At the PBEsol level, Sn substituting for Al (site 2 of 3) in Al3GaO6 (space group R3) (16.7% Sn) (remark: doubtful) shows a total magnetization of the cell of 0.438 Bohr magnetons and a maximum spin magnetic moment on a single atom of 0.160 Bohr magnetons.

At the PBE level, dhcp Al(0001) (space group #194) (11.6 Å film) shows a density of states within about 0.2 eV of the Fermi energy of 0.467 states/eV per atom.

At the PBEsol level, neutral Co on the Cr site (next to 1 Co and 3 Ni) in rhombohedral Cr2CoNiSb2 (space group #160) (24-atom cell, from the pure elements) shows an energy of formation of 0.30 eV.

According to SCAN, orthorhombic InAl2As3(010) (space group #44) (18.7 Å film) has a valence band maximum below the vacuum level of 5.33 eV.

According to PBEsol, rhombohedral FePd(11-20) (space group #166) (4.0 Å film) has a mean nearest-neighbor separation of 2.501 Å, a height difference between the highest and lowest nuclei in the film of 2.670 Å and a shortest interatomic distance d_min of 2.294 Å.

At the mBJ level, Sn3ZnO4 (space group Pmm2) shows a reciprocal of the direction-averaged inverse hole effective mass of 0.785 mₑ.

According to HSE06@PBE, rocksalt NaCl(001) (8.4 Å film) has a calculated Eg^dir of 6.347 eV. In the lab, bulk NaCl (NaCl type, Fm-3m) shows a band gap of 8.5 eV.

At the PBEsol level, orthorhombic Ni2AuSn(001) (space group #63) (6.5 Å film) shows a work function of 4.78 eV.

At the SevenNet-l3i5 (machine-learned potential) level, trigonal Ga2AlPAs2(11-20) (space group #156) (10.0 Å film) shows a specific surface energy of 0.63 J m-2.

According to PET-OMat-S (machine-learned potential), orthorhombic NbW2(010) (space group #69) (4.6 Å film) has a specific surface energy of 2.76 J m-2.

According to r²SCAN, vanadium incorporated on the Ta sublattice in trigonal TaNbC2 (space group #156) (1 in 9) has a density of states within about 0.4 eV of the Fermi energy of 0.707 states/eV per atom.

At the PBEsol level, monoclinic Ni2Ag3(100) (space group #12) (7.6 Å film) shows a calculated electronic band gap of 0.00 eV.